Calculated properties

With AK13, we obtain for Mg2CdHf3N6 in P31m (remark: doubtful) an electron band mass of 1.05 m0.

Calculations on BaMo2O6 in C2/m with r²SCAN (remark: doubtful) yield an electron band mass of 2.31 m0.

With r²SCAN, we obtain for BaSrAgSbO6 in I-4 (remark: doubtful) an electron band mass of 1.90 m0.

With r²SCAN, we obtain for ordered WTe1.25S0.75 in Cm (remark: doubtful) an electron band mass of 0.57 m0.

Calculations on PbHg4Se5 in Imm2 with r²SCAN yield an electron band mass of 0.49 m0.

Calculations on CuAgAu2In2Al2Te8 in C2 with r²SCAN+D3(BJ) yield an electron band mass of 0.06 m0.

Calculations on SrLaCuTe3 in P21/m with PBEsol yield an electron band mass of 0.51 m0.

Calculations on H2HgNBr in Pmma with LDA yield an electron band mass of 0.51 m0.

Calculations on a free-standing 2D crystal of cadmium(II) bromide (CdBr2) in R-3m (4-layer) with HSE06+D3 yield an electron band mass of 0.29 m0.

Calculations on Tl4Ga4S6TeSe in Cm with optB88-vdW yield an electron band mass of 0.32 m0.

Calculations on manganese(II) hexafluorotitanate (MnTiF6) in Fm-3m with r²SCAN+rVV10 (remark: doubtful) yield an electron band mass of 3.41 m0.

With GLLB-SC, we obtain for HfZrSi4C6 in Cm an electron band mass of 0.35 m0.

Calculations on K2RbTlCd2Si2S8 in P222 with r²SCAN yield an electron band mass of 0.53 m0.

Calculations on Be4SiC3N8 in C2 with SG4 yield an electron band mass of 0.40 m0.

Calculations on In3GaAl2P6 in C222 with MS0 yield an electron band mass of 0.18 m0.

Calculations on Ta2Cr2O11 in R-3m with r²SCAN+rVV10 (remark: doubtful) yield an electron band mass of 1.25 m0.